Calculated properties

Compound & System & Method & Remark & Net Ir growth per cycle (100 °C) [atoms/nm²] \\
\hline
thermal atomic layer deposition of iridium from Ir(cod)Cp and O3 on the Ir(100) surface & doses: 10 Pa for 2 s then 100 Pa for 10 s, with 5 s purges, cod: 1,5-cyclooctadiene & a mean-field microkinetic model on optB88-vdW//rev-vdW-DF2 (worse than guessing on published processes) & this model missed its lab check; the model has no sink for the precursor's carbon, so any that stays limits growth; no growth of Ir, with solid IrO2 favoured; that may be false, as this functional puts deposition too far uphill; not yet steady & 0.037 \\